the study of adsorption in HSE06+D4 (starting from r2SCAN's structures) run on (01-12) 3R-cuprous ferrite surface finished: energy of adsorption of OH from the D4-corrected HSE06 hybrid functional = 1.01 eV
the study of adsorption in HSE06+D4 (starting from r2SCAN's structures) run on (0 0 1) orthorhombic calcium hafnate surface, slab: large finished: energy of adsorption of OH from the D4-corrected HSE06 hybrid functional = 1.00 eV
the study of adsorption in HSE06+D4 (starting from r2SCAN's structures) run on (1 0 0) Ba3V4O13 surface [C2/c, monoclinic] finished: energy of adsorption of OH from the D4-corrected HSE06 hybrid functional = 2.38 eV
the study of adsorption in HSE06+D4 (starting from r2SCAN's structures) run on (0 0 1) TlCaPb2SnV3O12 surface [P-1, triclinic], slab: large finished: energy of adsorption of OH from the D4-corrected HSE06 hybrid functional = 1.42 eV
the study of adsorption in HSE06+D4 (starting from r2SCAN's structures) run on (8 0 -1) Cu4Mg4NiO9 surface [C2/m, monoclinic], slab: large finished: energy of adsorption of OH from the D4-corrected HSE06 hybrid functional = 1.86 eV
the study of adsorption in HSE06+D4 (starting from r2SCAN's structures) run on (1 0 -1) bismuth oxide surface [C2, monoclinic], slab: large finished: energy of adsorption of OH from the D4-corrected HSE06 hybrid functional = 1.61 eV
the study of adsorption in HSE06+D4 (starting from r2SCAN's structures) run on zircon-type LuVO4 [I41/amd], (100) surface, slab: large finished: energy of adsorption of OH from the D4-corrected HSE06 hybrid functional = 2.25 eV
the study of adsorption in HSE06+D4 (starting from r2SCAN's structures) run on (1 1 0) LiZn2GaO4 surface [Pmn2_1, orthorhombic], slab: large finished: energy of adsorption of OH from the D4-corrected HSE06 hybrid functional = 1.88 eV
the study of adsorption in HSE06+D4 (starting from r2SCAN's structures) run on (1 0 0) Mg2PtTi2O8 surface [C2/m, monoclinic], slab: large finished: energy of adsorption of OH from the D4-corrected HSE06 hybrid functional = 1.86 eV
the study of adsorption in HSE06+D4 (starting from r2SCAN's structures) run on (1 1 0) Sn6SiO8 surface [F-43m, cubic] (remark: at this coverage) finished: energy of adsorption of OH from the D4-corrected HSE06 hybrid functional = 0.62 eV
the study of adsorption in HSE06+D4 (starting from r2SCAN's structures) run on (0 1 0) columbite-type nickel metavanadate surface [Pbcn, orthorhombic], slab: large finished: energy of adsorption of OH from the D4-corrected HSE06 hybrid functional = 1.57 eV
the study of adsorption in HSE06+D4 (starting from r2SCAN's structures) run on (0001) InAlO3 surface [R-3, rhombohedral], slab: large finished: energy of adsorption of OH from the D4-corrected HSE06 hybrid functional = 1.74 eV